Crystal	Symmetry	System	Theory	Remark	Result
gas-phase abstraction Ru(Me-amd)2(CO)2 + CH3 → Ru(CH3NC(CH3)NCH2)(Me-amd)(CO)2 + CH4	-	Me-amd: N,N'-dimethylacetamidinate	PBE0-D3(BJ)//ωB97X-D3(BJ)	the same calculation in ωB97M-V missed its lab check on activation energies	Δ‡H at 298 K (doublet PES, referenced to separated reactants) 11.5 kJ/mol
dinickel silicide (Ni<sub>2</sub>Si)	#62	Al solute, rich limits set by the pure elements or spontaneous vacancies, ignoring other compounds	r2SCAN	this method missed its lab check	Ni-rich equilibrium activation enthalpy of diffusion via V_Ni, with its most stable site as the zero of energy 4.72 eV; equilibrium activation energy Q for diffusion via Ni vacancies in the Si-rich limit, measured from its lowest-energy site 1.56 eV
rutile GeO2	P42/mnm	Ir on Ge's site, in its lowest form at each charge	DD-r2SCAN	not checked against measurements	V<sub>rel</sub> (q = 0) 4.7 Å3
Ga<sub>2</sub>O<sub>3</sub> with an amorphous structure	-	O atom (bonded to 3 Ga at 1.86 to 1.93 Å) (the highest in coupling of 3 such), defect-free, quenched sample 5	r2SCAN	such values missed their lab check; a learned potential made the glass	oxygen-17 quadrupolar coupling C_Q 6.65 MHz; EFG asymmetry parameter η 0.39
HfO2 on Si(001)	-	O vacancy (charge 0; 1.0 Å into the amorphous HfO2 from the interface; nearest its centre are Si at 1.3 Å, Hf at 1.9 Å and O at 2.3 Å) in a stack	PBEsol on HSE06 geometries	atoms' shifts narrowly missed their lab check; one small model of the interface	initial-state O 1s binding energy shift due to the defect, for a single atom 3.9 Å from the defect centre -0.06 eV; initial-state Si 2p binding energy shift due to the defect, for a single atom 4.0 Å from the defect centre 0.08 eV; initial-state O 1s binding energy shift due to the defect, for a single atom 4.1 Å from the defect centre 0.15 eV; initial-state O 1s binding energy shift due to the defect, for a single atom 4.2 Å from the defect centre 0.04 eV
Sn_3 cluster on the bare buckled-dimer Ge(100) surface in its p(2×2) cell	-	lowest form found, unreacted with the surface	PBEsol	the same calculation in r2SCAN+rVV10 missed its lab check; the program warned about an electronic state; the flat form isn't level	cohesive energy per atom of the adsorbed cluster, including its bonding to the surface, vs. free atoms (positive = bound) 3.68 eV
Al7BN8	Cm	Ru on Al's site, an ordered alloy, on the 4b site with 4 N neighbours at a mean 1.90 Å, with the pure elements as reservoirs	r2SCAN with HSE06 band edges	not checked against measurements	formation energy with the Fermi level at midgap 6.13 eV; most stable charge state with the Fermi level at midgap 0.00 e
non-crystalline In–Ga–Zn oxide with [In]:[Ga]:[Zn] = 1:2:1	-	Ga atom (bonded to 4 O; 3.59 Å from the defect) at an O vacancy holding one H (charge +1; as H on metal; the missing O was bonded to 1 In, 1 Ga and 1 Zn; nearest metals Zn at 2.0 Å, Ga at 2.0 Å, In at 2.9 Å, Ga at 3.1 Å and Ga at 3.2 Å)	LAK on r2SCAN geometries	such values missed their lab check; a learned potential made the glass	⁷¹Ga C_Q 9.1 MHz
ferroelectric orthorhombic hafnium oxide	-	C replacing O neighboring C replacing O, charge +1, at a 4-fold site of O, C1 symmetry, local vibrational mode: the only one, mainly a stretch of C-C	PBEsol at r2SCAN's lattice	its lab check passed, but had no case like this	harmonic vibrational wavenumber 1552 1/cm
the gas-phase ligand exchange WO2Cl2 + SiH2Cl2 → WH(O)2Cl + SiHCl3	-	-	PBE0-D3(BJ)//ωB97X-D3(BJ)	not checked against measurements	enthalpic barrier at 298 K from infinitely separated reactants along the singlet reaction path 92.4 kJ/mol
diffusion of the pair of substitutional Sb and a vacancy on Si sites in bulk C54 TiSi2	-	-	PBEsol	the same calculation in r2SCAN missed its lab check	migration energy 1.01 eV
nitrided SiO<sub>2</sub> layer on the basal faces of 4H-SiC	-	Si atom (bonded to 1 H at 1.47 Å, 3 O at 1.71 to 1.75 Å and 1 N at 1.89 Å; bonded to the added H; 2.4 Å into the amorphous SiO2 from the interface at the Si face (0001) of 4H-SiC) at interstitial H (charge -1; 2.1 Å into the amorphous SiO2 from the interface at the Si face (0001) of 4H-SiC) in a stack	PBEsol ΔSCF on HSE06 geometries	atoms' shifts narrowly missed their lab check; one small model of the interface; the frozen core made Si's shifts 12% too large in test molecules	E<sub>B</sub>(Si 2p, with defect) − E<sub>B</sub>(Si 2p, same atom without defect) -1.86 eV; initial-state part of the defect-induced Si 2p BE shift (same atom, with vs. without the defect) -1.73 eV; final-state component of the Si 2p CLS vs. the same atom in the defect-free cell -0.13 eV
zinc-blende gallium arsenide	-	Cl replacing As, net spin 0 μB at charge +2 and 1 μB at charge +1	r2SCAN	one charge is never the lowest (negative U); one charge would lose its carrier to a band; from an extrapolated curve; such values missed their lab check	E<sub>rel</sub> (q = +1, from the q = +2 geometry) 0.14 eV; dimensionless Huang–Rhys coupling constant S for the defect relaxing in charge state +1 from its charge +2 geometry 12
amorphous SiO<sub>2</sub> surface with 4.1 OH groups per square nanometer	-	reaction O-H* + O-SnMe3* → (O)2SnMe2* + CH4 (later ligand exchange; following O-H* + SnMe4 → O-SnMe3* + CH4; the grafted Sn is bonded to one O of the surface), 1.45 nm² cell	r2SCAN+rVV10	not checked against measurements; may be largely strain; one patch of a glass that a learned potential made	energy of reaction including desorption of the gaseous product -0.29 eV; reaction energy to the adsorbed products, before desorption -0.53 eV; desorption energy of the gas-phase product 0.23 eV
GaMe3 adsorbed on InP(100)-(2×2), ending in P dimers with one H each	-	coverage 0.72 per nm², reacted: split into GaC2H6 (on P) and CH3 (on P), 1 Ga-C bond opened	RPBE-D3//r2SCAN+rVV10	not checked against measurements; other products may be lower	E<sub>ads</sub> for reactive adsorption from the gas phase (negative if exothermic) -1.78 eV
single Ni adatom on a bare wurtzite ZnO (10-10) slab	-	unreacted with the surface	HSE06+D3(BJ)//r2SCAN+rVV10	the same calculation in r2SCAN+rVV10 missed its lab check; the intact adatom is only metastable	adatom binding energy E<sub>b</sub>, free-atom reference (positive = bound) 2.06 eV